Relaxed structures from a DFT study of As on Ge's site next to Bi on Ge's site in Ge (Fd-3m)

They can include metastable forms and reference structures, such as a clean host or a free molecule. Learned potentials proposed many of the starting structures, and made any amorphous part.

A periodic cell (AsBiGe254, charge +2), relaxed in HSE06:
256
Lattice="-11.372 11.372 11.372 11.372 -11.372 11.372 11.372 11.372 -11.372" pbc="T T T"
Ge 9.916 12.731 -9.887
Ge 9.943 9.938 -7.095
Ge 7.104 12.784 -7.102
Ge 8.532 5.686 -5.687
Ge 5.693 8.534 -5.691
Ge 11.375 8.523 -5.68
Ge 8.532 11.372 -5.679
Ge 5.687 14.219 -5.684
Ge 12.789 4.265 -4.266
Ge 4.276 7.112 -4.269
Ge 9.949 7.105 -4.262
Ge 15.629 7.112 -4.269
Ge 12.791 9.949 -4.26
Ge 7.109 9.95 -4.262
Ge 4.267 12.794 -4.264
Ge 9.949 12.791 -4.256
Ge 7.105 15.635 -4.258
Ge 4.264 18.477 -4.262
Ge 5.7 5.694 -2.85
Ge 2.877 8.563 -2.856
Ge 8.532 2.846 -2.841
Ge 2.866 2.863 -2.846
Ge 11.371 5.686 -2.843
Ge 17.037 5.683 -2.84
Ge 8.532 8.53 -2.843
Ge 14.212 8.529 -2.84
Ge 5.697 11.383 -2.845
Ge 2.845 14.217 -2.844
Ge 2.843 19.895 -2.84
Ge 12.789 1.419 -1.421
Ge 4.293 4.266 -1.423
Ge 9.952 4.265 -1.422
Ge 15.615 4.265 -1.422
Ge 7.114 7.109 -1.42
Ge 12.789 7.109 -1.422
Ge 1.47 7.167 -1.403
Ge 9.95 9.95 -1.42
Ge 4.283 9.97 -1.418
Ge 1.423 12.798 -1.421
Ge 7.112 12.798 -1.419
Ge 4.264 15.635 -1.421
Ge 1.423 18.471 -1.423
Ge 2.873 -0.03 0.03
Ge 8.533 -0.001 0.001
Ge 5.702 2.84 0.003
Ge 11.371 2.845 -0.002
Ge 17.031 2.845 -0.001
Ge 2.866 5.689 -0.019
Ge 8.532 5.684 -0.003
Ge 14.204 5.69 0.004
Ge 5.688 8.528 -0.004
Ge 11.37 8.529 0
Ge 2.845 11.378 -0.002
Ge 8.527 11.37 -0.002
Ge 5.685 14.215 -0.001
Ge 2.844 17.054 0.001
Ge 0.003 19.885 0.003
As 0.102 2.74 0.103
Ge 12.791 -1.422 1.42
Ge 18.477 -1.427 1.432
Ge 4.287 1.418 1.426
Ge 9.951 1.425 1.418
Ge 15.625 1.416 1.427
Ge 7.116 4.266 1.424
Ge 12.789 4.265 1.424
Ge 4.27 7.11 1.432
Ge 9.952 7.102 1.417
Ge 15.625 7.111 1.425
Ge 7.107 9.947 1.421
Ge 1.427 9.962 1.427
Ge -1.422 12.798 1.424
Ge 4.264 12.796 1.42
Ge 9.95 12.791 1.417
Ge 1.417 15.636 1.418
Ge -1.423 18.471 1.424
Ge 4.265 18.476 1.419
Ge 1.425 21.3 1.426
Ge 18.42 4.247 1.47
Ge 1.484 4.299 1.485
Ge -1.404 7.167 1.47
Ge 11.374 0.008 2.836
Ge 17.055 0 2.843
Ge 8.533 2.842 2.844
Ge 14.209 2.845 2.845
Ge 5.692 5.683 2.844
Ge 11.37 5.687 2.845
Ge 2.842 8.532 2.843
Ge 8.527 8.517 2.832
Ge 14.208 8.533 2.848
Ge -0.003 11.378 2.845
Ge 5.681 11.368 2.836
Ge 11.369 11.37 2.837
Ge -2.845 14.217 2.845
Ge 2.835 14.213 2.835
Ge 8.525 14.211 2.833
Ge 0 17.054 2.844
Ge 5.686 17.055 2.84
Ge -2.84 19.894 2.844
Ge 0.029 -0.03 2.874
Ge 5.697 -0.008 2.851
Ge 2.873 2.814 2.874
Ge -2.846 2.862 2.866
Ge -0.02 5.689 2.866
Ge 17.023 5.699 2.877
Ge -2.856 8.563 2.877
Ge 2.85 19.889 2.851
Ge 9.954 9.932 4.245
Ge 4.265 -1.423 4.266
Ge 9.947 -1.407 4.25
Ge 15.636 -1.422 4.265
Ge 1.425 1.418 4.288
Ge 7.111 1.424 4.266
Ge 12.791 1.423 4.265
Ge -1.423 4.266 4.294
Ge 4.276 4.272 4.277
Ge 9.951 4.264 4.265
Ge 15.617 4.261 4.283
Ge -4.269 7.112 4.276
Ge 1.431 7.11 4.271
Ge 7.11 7.106 4.265
Ge 12.792 7.107 4.268
Ge -1.418 9.97 4.283
Ge 4.265 9.951 4.265
Ge -4.265 12.794 4.268
Ge 1.42 12.796 4.265
Ge 7.104 12.79 4.253
Ge -1.422 15.635 4.265
Ge 4.25 15.64 4.25
Ge -4.263 18.477 4.265
Ge 1.419 18.475 4.266
Ge 5.687 -2.844 5.687
Ge 11.384 -2.817 5.66
Ge 2.851 -0.008 5.698
Ge 8.532 0.003 5.686
Ge 14.219 0.007 5.682
Ge 0.003 2.84 5.703
Ge 5.691 2.839 5.692
Ge 11.372 2.845 5.686
Ge -2.851 5.694 5.7
Ge 2.843 5.683 5.693
Ge 8.528 5.682 5.685
Ge 14.204 5.688 5.698
Ge -5.691 8.534 5.694
Ge -0.005 8.528 5.688
Ge 5.681 8.521 5.681
Ge 11.368 8.527 5.687
Ge 8.516 11.338 5.651
Ge -2.845 11.383 5.698
Ge 2.835 11.368 5.682
Ge -5.684 14.219 5.687
Ge -0.002 14.215 5.686
Ge 5.66 14.203 5.66
Ge 2.839 17.055 5.686
Ge 9.968 12.745 7.048
Ge 9.929 -4.222 7.065
Ge 7.102 -1.414 7.103
Ge 12.796 -1.41 7.104
Ge 4.266 1.424 7.112
Ge 9.95 1.426 7.106
Ge 1.423 4.266 7.116
Ge 7.109 4.266 7.11
Ge 12.789 4.262 7.113
Ge -1.421 7.109 7.114
Ge 4.264 7.106 7.11
Ge 9.951 7.101 7.106
Ge 1.42 9.948 7.108
Ge 7.103 9.939 7.103
Ge -4.262 9.951 7.11
Ge -7.102 12.784 7.105
Ge -1.42 12.798 7.113
Ge 4.253 12.79 7.104
Ge -4.258 15.635 7.106
Ge 7.065 15.658 7.065
Ge 11.54 -5.536 8.38
Ge 8.379 14.046 8.38
Ge 8.531 -2.823 8.532
Ge 0.001 -0.001 8.534
Ge 5.686 0.003 8.532
Ge 11.376 0.01 8.525
Ge -2.842 2.846 8.533
Ge 2.844 2.842 8.534
Ge 8.529 2.843 8.529
Ge -5.688 5.686 8.533
Ge -0.003 5.684 8.533
Ge 5.684 5.682 8.529
Ge 11.369 5.682 8.531
Ge -2.844 8.53 8.533
Ge 2.831 8.517 8.527
Ge 8.521 8.515 8.522
Ge 5.651 11.338 8.516
Ge 11.352 11.349 8.526
Ge -5.68 11.372 8.533
Ge -0.002 11.37 8.528
Ge 2.832 14.211 8.525
Bi 9.905 -7.063 9.905
Ge 7.064 -4.222 9.929
Ge 4.25 -1.408 9.947
Ge 9.949 -1.401 9.95
Ge 9.949 4.263 9.95
Ge -4.263 7.106 9.95
Ge -7.096 9.938 9.943
Ge 9.949 9.922 9.949
Ge -9.888 12.731 9.917
Ge -4.257 12.791 9.95
Ge 1.417 1.425 9.951
Ge 7.106 1.426 9.95
Ge -1.423 4.265 9.952
Ge 4.265 4.264 9.952
Ge 1.416 7.102 9.953
Ge 7.105 7.101 9.952
Ge 4.245 9.932 9.954
Ge -1.421 9.95 9.951
Ge 7.047 12.745 9.969
Ge 5.66 -2.817 11.385
Ge 11.37 -2.816 11.371
Ge 2.835 0.007 11.374
Ge 8.525 0.01 11.377
Ge -0.002 2.845 11.371
Ge 5.686 2.844 11.372
Ge 11.37 2.844 11.37
Ge -2.843 5.686 11.372
Ge 2.845 5.687 11.37
Ge 8.53 5.682 11.369
Ge -5.681 8.523 11.376
Ge 0 8.529 11.371
Ge 5.687 8.527 11.368
Ge 8.526 11.349 11.353
Ge 2.837 11.37 11.37
Ge 8.38 -5.537 11.54
Ge 1.42 -1.422 12.791
Ge 7.104 -1.41 12.797
Ge 4.264 1.423 12.791
Ge -4.266 4.265 12.789
Ge 1.424 4.264 12.789
Ge 7.112 4.262 12.789
Ge -1.422 7.109 12.789
Ge 4.267 7.107 12.793
Ge -4.261 9.949 12.791
Ge 5.681 0.007 14.22
Ge 2.845 2.845 14.209
Ge 0.004 5.69 14.205
Ge 5.697 5.688 14.204
Ge -2.84 8.529 14.212
Ge 2.847 8.533 14.208
Ge 4.265 -1.422 15.636
Ge 1.427 1.416 15.626
Ge -1.423 4.265 15.615
Ge 4.283 4.261 15.617
Ge -4.27 7.112 15.629
Ge 1.424 7.111 15.625
Ge -0.002 2.845 17.031
Ge -2.84 5.683 17.037
Ge 2.877 5.699 17.023
Ge 2.842 0 17.056
Ge 1.47 4.247 18.42
Ge 1.431 -1.427 18.477

A periodic cell (AsBiGe254), relaxed in HSE06:
256
Lattice="-11.372 11.372 11.372 11.372 -11.372 11.372 11.372 11.372 -11.372" pbc="T T T"
Ge 8.525 14.184 -8.516
Ge 7.109 7.101 -7.102
Ge 9.953 9.948 -7.104
Ge 7.109 12.767 -7.08
Ge 8.53 5.682 -5.681
Ge 14.214 5.692 -5.69
Ge 5.688 8.513 -5.669
Ge 11.374 8.528 -5.684
Ge 8.543 11.365 -5.667
Ge 5.682 14.211 -5.683
Ge 7.107 4.262 -4.261
Ge 12.799 4.267 -4.258
Ge 4.266 7.098 -4.254
Ge 9.952 7.106 -4.263
Ge 7.109 9.945 -4.258
Ge 4.262 12.792 -4.258
Ge 7.104 15.634 -4.264
Ge 2.843 2.842 -2.843
Ge 8.529 2.842 -2.841
Ge 5.685 5.68 -2.837
Ge 11.372 5.683 -2.839
Ge 2.846 8.528 -2.84
Ge 8.53 8.525 -2.838
Ge 5.687 11.37 -2.84
Ge 2.84 14.217 -2.84
Ge 8.527 14.214 -2.843
Ge 5.684 17.057 -2.843
Ge 15.591 4.338 -1.494
Ge 7.106 1.421 -1.422
Ge 4.262 4.263 -1.42
Ge 9.95 4.262 -1.419
Ge 1.426 7.11 -1.421
Ge 7.107 7.105 -1.419
Ge 12.799 7.102 -1.423
Ge 4.266 9.951 -1.42
Ge 9.952 9.95 -1.422
Ge 1.421 12.796 -1.42
Ge 7.108 12.793 -1.421
Ge 4.263 15.638 -1.421
Ge 1.42 18.482 -1.422
As 17.793 3.579 -0.735
Ge 2.842 0.002 0
Ge 19.897 -0.013 0.032
Ge 5.686 2.846 -0.002
Ge 11.369 2.839 0.004
Ge 2.843 5.687 0.001
Ge 8.529 5.685 0.001
Ge 14.201 5.683 0.032
Ge 5.686 8.529 0.001
Ge 11.376 8.528 -0.002
Ge 0.034 8.564 -0.003
Ge 2.856 11.386 0
Ge 8.53 11.371 0.001
Ge -0.001 14.216 0.001
Ge 5.688 14.218 0
Ge 2.841 17.059 0.001
Bi 15.855 1.64 1.203
Ge 1.421 -1.421 1.421
Ge 7.105 -1.421 1.42
Ge 18.481 -1.449 1.449
Ge -1.411 1.423 1.42
Ge 4.263 1.429 1.414
Ge 9.944 1.42 1.423
Ge 1.421 4.267 1.423
Ge 7.106 4.266 1.423
Ge 12.766 4.267 1.448
Ge 4.265 7.108 1.422
Ge 9.943 7.115 1.418
Ge -1.368 7.162 1.427
Ge 1.442 9.972 1.425
Ge 7.104 9.953 1.421
Ge -1.422 12.795 1.422
Ge 4.272 12.801 1.423
Ge 1.424 15.634 1.421
Ge 7.105 15.635 1.423
Ge -1.414 18.473 1.418
Ge 2.842 -2.842 2.842
Ge 0.001 -0.002 2.845
Ge 5.686 0.014 2.83
Ge 11.357 -0.005 2.849
Ge 2.842 2.843 2.841
Ge 8.526 2.845 2.845
Ge 0.004 5.693 2.844
Ge 5.685 5.687 2.844
Ge -2.837 8.534 2.844
Ge 2.844 8.53 2.844
Ge 8.524 8.531 2.839
Ge 0 11.374 2.844
Ge 5.686 11.374 2.844
Ge -2.843 14.215 2.844
Ge 2.845 14.215 2.844
Ge 0.002 17.054 2.84
Ge 17.077 -0.072 2.915
Ge 14.143 2.862 2.915
Ge 11.353 5.701 2.85
Ge 17.025 5.683 2.857
Ge -2.829 19.882 2.85
Ge 4.261 -1.4 4.244
Ge 7.106 -4.262 4.26
Ge 15.618 -1.454 4.298
Ge 9.942 -1.426 4.27
Ge 1.421 1.423 4.265
Ge 7.105 1.423 4.264
Ge 12.76 1.404 4.298
Ge -1.427 4.267 4.259
Ge 4.265 4.262 4.262
Ge 9.944 4.267 4.27
Ge 15.609 4.267 4.292
Ge 1.425 7.106 4.268
Ge 7.107 7.109 4.265
Ge 12.79 7.11 4.268
Ge 9.948 9.947 4.261
Ge -1.424 9.955 4.269
Ge 4.265 9.951 4.264
Ge 1.421 12.795 4.264
Ge 7.109 12.792 4.265
Ge -1.42 15.637 4.265
Ge 4.263 15.638 4.265
Ge 1.417 18.478 4.261
Ge 14.218 -5.688 5.688
Ge 5.689 -2.809 5.652
Ge 11.369 -2.846 5.689
Ge 2.842 0.002 5.686
Ge 8.526 0.003 5.688
Ge 14.209 -0.005 5.701
Ge -0.001 2.846 5.682
Ge 5.685 2.844 5.687
Ge 11.355 2.846 5.703
Ge -2.847 5.683 5.686
Ge 2.846 5.682 5.684
Ge 8.524 5.688 5.691
Ge 14.207 5.701 5.705
Ge -5.684 8.528 5.682
Ge -0.002 8.528 5.683
Ge 5.688 8.534 5.687
Ge 11.37 8.532 5.688
Ge -2.848 11.376 5.684
Ge 2.84 11.37 5.684
Ge 8.535 11.372 5.682
Ge -5.686 14.215 5.687
Ge 0.004 14.218 5.687
Ge 5.693 14.222 5.683
Ge 7.111 -7.103 7.109
Ge 9.948 -4.266 7.11
Ge 4.259 -4.211 7.054
Ge 1.417 -1.417 7.11
Ge 7.106 -1.417 7.105
Ge 12.788 -1.426 7.116
Ge -1.414 1.426 7.115
Ge 4.263 1.422 7.107
Ge 9.94 1.423 7.118
Ge 1.42 4.265 7.106
Ge 7.105 4.264 7.111
Ge 12.787 4.267 7.114
Ge -7.104 7.115 7.115
Ge -1.423 7.107 7.106
Ge 4.268 7.101 7.1
Ge 9.949 7.11 7.109
Ge 1.418 9.948 7.105
Ge -4.265 9.95 7.106
Ge 7.109 9.956 7.114
Ge -7.107 12.793 7.107
Ge -1.429 12.798 7.1
Ge 4.265 12.795 7.096
Ge 11.376 -5.686 8.529
Ge 5.669 -5.624 8.467
Ge 2.842 -2.838 8.523
Ge 8.529 -2.838 8.529
Ge 0.002 0.004 8.533
Ge 5.684 0.001 8.529
Ge 11.37 0.003 8.532
Ge 2.841 2.843 8.528
Ge 8.523 2.843 8.535
Ge -0.005 5.682 8.527
Ge 5.684 5.686 8.531
Ge 11.367 5.688 8.534
Ge -8.526 8.532 8.533
Ge -2.848 8.525 8.528
Ge 2.835 8.51 8.514
Ge 8.525 8.53 8.533
Ge -5.687 11.371 8.528
Ge -0.019 11.365 8.515
Ge 5.653 11.359 8.533
Ge 2.829 14.183 8.533
Ge 9.948 -7.103 9.947
Ge 7.111 -4.266 9.947
Ge 4.263 -1.421 9.949
Ge 4.263 4.264 9.95
Ge 1.415 7.101 9.949
Ge -1.428 9.945 9.949
Ge 4.237 9.923 9.949
Ge 9.944 9.956 9.949
Ge 7.179 12.749 9.878
Ge -9.951 12.792 9.949
Ge 1.394 12.767 9.949
Ge 9.953 -1.417 9.951
Ge 1.424 1.422 9.954
Ge 7.105 1.42 9.952
Ge -1.425 4.262 9.951
Ge 9.947 4.265 9.953
Ge -4.268 7.105 9.951
Ge 7.104 7.107 9.953
Ge -7.107 9.953 9.954
Ge 11.375 -8.522 11.365
Ge 8.59 -5.624 11.39
Ge 5.693 -2.839 11.365
Ge 2.844 0 11.372
Ge 8.529 0.001 11.373
Ge -0.001 2.843 11.372
Ge 5.688 2.844 11.37
Ge -2.85 5.68 11.372
Ge 2.84 5.684 11.37
Ge 8.527 5.686 11.373
Ge -5.687 8.529 11.372
Ge -0.017 8.512 11.37
Ge 5.682 8.527 11.376
Ge 11.371 8.534 11.37
Ge 2.77 11.3 11.353
Ge -2.846 11.37 11.371
Ge 7.179 -7.034 12.839
Ge 4.265 -4.253 12.792
Ge 1.421 -1.421 12.793
Ge 7.109 -1.421 12.795
Ge -1.422 1.421 12.793
Ge 4.271 1.421 12.786
Ge 1.421 4.263 12.792
Ge 7.108 4.264 12.795
Ge -7.109 7.108 12.793
Ge -1.432 7.098 12.792
Ge 4.262 7.102 12.795
Ge 1.388 9.918 12.812
Ge 2.84 -2.84 14.218
Ge 0 0 14.214
Ge 5.686 0 14.213
Ge -2.843 2.842 14.215
Ge 2.856 2.843 14.202
Ge -5.688 5.687 14.215
Ge -0.002 5.684 14.212
Ge 5.687 5.684 14.217
Ge -2.846 8.527 14.212
Ge 2.837 8.514 14.221
Ge 7.109 -4.27 15.631
Ge 4.265 -1.421 15.637
Ge 1.442 1.419 15.615
Ge 7.104 1.422 15.634
Ge -1.419 4.264 15.632
Ge 4.266 4.263 15.636
Ge 1.416 7.1 15.642
Ge 0.034 2.846 17.024
Ge 2.844 0 17.058
Ge -2.843 5.686 17.053
Ge -1.368 1.416 18.426
Ge 1.425 -1.425 18.482
Ge 1.426 4.264 18.477
Ge -2.782 2.826 19.84
Ge 0.004 0 19.895

A periodic cell (AsBiGe254, charge +2), relaxed in r2SCAN:
256
Lattice="-11.352 11.352 11.352 11.352 -11.352 11.352 11.352 11.352 -11.352" pbc="T T T"
Ge 9.896 12.704 -9.866
Ge 11.38 11.32 -8.481
Ge 9.925 9.919 -7.081
Ge 7.091 12.761 -7.088
Ge 8.517 5.676 -5.677
Ge 5.684 8.519 -5.681
Ge 11.355 8.507 -5.669
Ge 8.517 11.351 -5.669
Ge 5.676 14.194 -5.673
Ge 12.766 4.257 -4.258
Ge 4.268 7.099 -4.261
Ge 9.931 7.092 -4.254
Ge 15.601 7.1 -4.262
Ge 7.096 9.933 -4.254
Ge 12.768 9.931 -4.253
Ge 4.259 12.772 -4.256
Ge 7.093 15.608 -4.25
Ge 4.256 18.444 -4.255
Ge 9.931 12.769 -4.248
Ge 2.873 8.55 -2.851
Ge 8.517 2.841 -2.836
Ge 2.861 2.857 -2.842
Ge 5.69 5.684 -2.845
Ge 11.351 5.676 -2.837
Ge 17.007 5.673 -2.835
Ge 8.517 8.515 -2.838
Ge 14.186 8.514 -2.834
Ge 5.688 11.364 -2.84
Ge 2.84 14.192 -2.839
Ge 2.838 19.859 -2.835
Ge 12.766 1.417 -1.419
Ge 4.285 4.258 -1.42
Ge 9.934 4.258 -1.419
Ge 15.588 4.258 -1.419
Ge 7.101 7.097 -1.418
Ge 12.766 7.096 -1.419
Ge 1.469 7.156 -1.402
Ge 9.933 9.932 -1.418
Ge 4.276 9.953 -1.415
Ge 1.421 12.775 -1.419
Ge 7.1 12.776 -1.416
Ge 4.257 15.608 -1.418
Ge 1.421 18.438 -1.42
Ge 8.518 -0.001 0.001
Ge 5.692 2.835 0.003
Ge 11.351 2.84 -0.002
Ge 17.001 2.839 -0.001
Ge 2.861 5.68 -0.019
Ge 8.517 5.674 -0.003
Ge 14.179 5.68 0.005
Ge 5.678 8.513 -0.004
Ge 11.35 8.514 0
Ge 8.513 11.35 -0.002
Ge 2.84 11.358 -0.002
Ge 5.675 14.19 -0.001
Ge 2.839 17.024 0.001
Ge 0.003 19.85 0.003
As 0.109 2.728 0.11
Ge 12.768 -1.419 1.418
Ge 18.443 -1.425 1.43
Ge 4.279 1.415 1.423
Ge 9.933 1.423 1.415
Ge 15.597 1.413 1.425
Ge 7.103 4.258 1.421
Ge 12.766 4.257 1.422
Ge 4.263 7.098 1.43
Ge 9.935 7.089 1.414
Ge 15.596 7.098 1.423
Ge 1.424 9.944 1.425
Ge 7.095 9.93 1.418
Ge -1.419 12.775 1.422
Ge 4.257 12.774 1.418
Ge 9.933 12.769 1.415
Ge 1.415 15.608 1.415
Ge -1.421 18.438 1.421
Ge 4.258 18.443 1.417
Ge 1.423 21.262 1.423
Ge 18.385 4.24 1.47
Ge 1.486 4.294 1.486
Ge -1.403 7.156 1.47
Ge 5.687 -0.008 2.846
Ge 11.354 0.008 2.831
Ge 17.025 0 2.838
Ge 8.518 2.837 2.839
Ge 14.183 2.84 2.841
Ge 5.682 5.673 2.839
Ge 11.35 5.677 2.84
Ge 2.837 8.517 2.838
Ge 8.512 8.502 2.827
Ge 14.182 8.518 2.843
Ge 5.671 11.347 2.831
Ge 11.349 11.35 2.832
Ge -0.003 11.358 2.841
Ge -2.839 14.192 2.84
Ge 2.83 14.188 2.831
Ge 8.51 14.185 2.828
Ge 0 17.024 2.839
Ge 5.676 17.025 2.835
Ge -2.835 19.859 2.839
Ge 2.846 19.854 2.846
Ge 2.87 2.809 2.871
Ge -2.842 2.857 2.862
Ge -0.02 5.68 2.862
Ge 16.992 5.689 2.874
Ge -2.852 8.55 2.874
Ge 9.929 -1.404 4.243
Ge 9.936 9.913 4.237
Ge 7.091 12.767 4.245
Ge 4.242 15.613 4.243
Ge 7.09 -4.252 4.25
Ge 4.258 -1.42 4.259
Ge 15.608 -1.42 4.258
Ge 1.422 1.415 4.28
Ge 7.099 1.421 4.259
Ge 12.768 1.42 4.257
Ge -1.421 4.258 4.286
Ge 4.27 4.264 4.271
Ge 9.934 4.257 4.258
Ge 15.588 4.253 4.277
Ge -4.262 7.099 4.269
Ge 1.429 7.098 4.264
Ge 7.098 7.093 4.257
Ge 12.769 7.094 4.26
Ge 4.257 9.934 4.258
Ge -1.416 9.953 4.277
Ge -4.257 12.772 4.26
Ge 1.417 12.774 4.257
Ge -1.419 15.608 4.258
Ge -4.256 18.444 4.257
Ge 1.416 18.443 4.259
Ge 11.364 -2.811 5.649
Ge 8.5 11.316 5.64
Ge 5.649 14.177 5.649
Ge 5.677 -2.839 5.678
Ge 2.845 -0.008 5.688
Ge 8.517 0.003 5.677
Ge 14.194 0.007 5.672
Ge 0.003 2.835 5.692
Ge 5.682 2.834 5.683
Ge 11.351 2.839 5.676
Ge -2.846 5.684 5.69
Ge 2.838 5.673 5.683
Ge 8.513 5.672 5.675
Ge 14.178 5.678 5.688
Ge -5.681 8.519 5.684
Ge -0.005 8.513 5.679
Ge 5.671 8.506 5.671
Ge 11.347 8.511 5.677
Ge 2.83 11.347 5.672
Ge -2.84 11.364 5.688
Ge -5.674 14.194 5.677
Ge -0.002 14.19 5.676
Ge 2.834 17.025 5.677
Ge 9.949 12.72 7.034
Ge 9.912 -4.213 7.051
Ge 7.09 -1.412 7.09
Ge 12.774 -1.407 7.092
Ge 4.258 1.421 7.099
Ge 9.932 1.423 7.094
Ge 1.421 4.258 7.104
Ge 7.097 4.258 7.098
Ge 12.765 4.254 7.101
Ge -1.418 7.097 7.102
Ge 4.256 7.093 7.098
Ge 9.934 7.088 7.093
Ge -4.254 9.933 7.097
Ge 1.418 9.93 7.096
Ge 7.09 9.921 7.091
Ge -7.089 12.761 7.092
Ge -1.417 12.776 7.101
Ge 4.245 12.767 7.092
Ge -4.251 15.608 7.093
Ge 7.051 15.629 7.051
Ge 11.524 -5.523 8.361
Ge 8.36 14.018 8.361
Ge 8.516 -2.818 8.517
Ge 0 -0.001 8.519
Ge 5.676 0.003 8.518
Ge 11.356 0.01 8.511
Ge -2.837 2.841 8.518
Ge 2.839 2.837 8.519
Ge 8.514 2.838 8.515
Ge -5.678 5.676 8.518
Ge -0.003 5.674 8.518
Ge 5.674 5.672 8.514
Ge 11.349 5.672 8.516
Ge -2.839 8.515 8.518
Ge 2.826 8.502 8.512
Ge 8.506 8.5 8.507
Ge -0.002 11.35 8.513
Ge 5.64 11.316 8.501
Ge 11.332 11.328 8.51
Ge -5.67 11.351 8.517
Ge 2.827 14.185 8.511
Bi 9.886 -7.048 9.886
Ge 7.051 -4.213 9.913
Ge 4.242 -1.404 9.93
Ge 9.932 -1.398 9.933
Ge 1.415 1.423 9.934
Ge 7.093 1.423 9.933
Ge -1.42 4.258 9.935
Ge 4.257 4.257 9.934
Ge 9.932 4.255 9.932
Ge -4.255 7.092 9.932
Ge 1.413 7.089 9.936
Ge 7.093 7.088 9.934
Ge -7.082 9.919 9.926
Ge -1.418 9.932 9.934
Ge 4.236 9.913 9.937
Ge 9.931 9.904 9.932
Ge -9.866 12.704 9.897
Ge -4.249 12.769 9.932
Ge 7.033 12.72 9.95
Ge 8.515 5.672 11.349
Ge 5.676 8.511 11.348
Ge 8.51 11.328 11.333
Ge 5.649 -2.811 11.365
Ge 11.35 -2.812 11.351
Ge 2.83 0.008 11.354
Ge 8.51 0.01 11.357
Ge -0.002 2.84 11.351
Ge 5.675 2.839 11.352
Ge 11.35 2.839 11.35
Ge -2.838 5.675 11.352
Ge 2.84 5.677 11.35
Ge -5.67 8.507 11.356
Ge -0.001 8.514 11.351
Ge -8.482 11.32 11.381
Ge 2.831 11.35 11.35
Ge 8.361 -5.523 11.524
Ge 1.417 -1.419 12.768
Ge 7.091 -1.407 12.775
Ge 4.257 1.42 12.768
Ge -4.259 4.257 12.767
Ge 1.421 4.257 12.767
Ge 7.1 4.254 12.766
Ge -1.42 7.096 12.767
Ge 4.259 7.094 12.77
Ge -4.253 9.931 12.769
Ge 5.671 0.007 14.195
Ge 2.84 2.84 14.184
Ge 0.004 5.68 14.18
Ge 5.688 5.678 14.179
Ge -2.835 8.514 14.187
Ge 2.842 8.518 14.183
Ge 4.257 -1.42 15.609
Ge 1.424 1.413 15.598
Ge -1.42 4.258 15.588
Ge 4.276 4.253 15.589
Ge 1.422 7.098 15.597
Ge 2.837 0 17.026
Ge -0.002 2.839 17.002
Ge -2.835 5.673 17.008
Ge 2.873 5.689 16.992
Ge 1.429 -1.425 18.444
Ge 1.469 4.24 18.386
